First-principles data

At the r2SCAN+rVV10 level, ZnIn2SnO6 (Pna2_1) shows a computed least direct gap of 1.93 eV.